{"compound": "LaZr2NbO8", "space_group": "C2", "system": "neutral Zr vacancy (8-fold site), 24-atom cell, from the pure elements", "method": "GGA-PBEsol", "formation energy [eV]": 13.6}
{"compound": "Nb2Ru3Sn2", "space_group": "R3m, rhombohedral", "system": "neutral Ru self-interstitial (Ru_i), supercell size: 28 atoms, reference: pure elements", "method": "HSE", "remark": "doubtful: it includes the strain energy of another functional's geometry", "formation energy [eV]": 0.6}
{"compound": "TiWMn4", "space_group": "F-43m, cubic", "system": "neutral vacant Ti site (VTi), supercell size: 24 atoms, reference: pure elements", "method": "r²SCAN", "formation energy [eV]": 3.8}
{"compound": "TiNb2Mo4Al", "space_group": "R-3m, rhombohedral", "system": "neutral Al antisite on the Nb site (AlNb), supercell size: 32 atoms, reference: pure elements", "method": "r²SCAN", "formation energy [eV]": -0.1}
{"compound": "ZnHfN2", "space_group": "I-42d, tetragonal", "system": "neutral Hf antisite on the Zn site (HfZn), supercell size: 32 atoms, reference: pure elements", "method": "r2SCAN+rVV10", "remark": "doubtful: it includes the strain energy of another functional's geometry", "formation energy [eV]": -0.8}
{"compound": "ordered Hg0.125Zn0.875Se0.125Te0.875", "space_group": "Pm, monoclinic", "system": "neutral vacant Zn site (VZn) (site 7 of 7), supercell size: 32 atoms, reference: pure elements", "method": "PET-OMat-S (machine-learned potential)", "formation energy [eV]": 1.9}
{"compound": "AgMnInTe3", "space_group": "P1, triclinic", "system": "neutral vacant Ag site (VAg), supercell size: 36 atoms, reference: pure elements", "method": "r²SCAN", "formation energy [eV]": 0.8}
{"compound": "Rh2ZnGe", "space_group": "Fm-3m, cubic", "system": "neutral Ge antisite on the Zn site (GeZn), supercell size: 32 atoms, reference: pure elements", "method": "MACE-MPA-0 (machine-learned potential)", "formation energy [eV]": 0.5}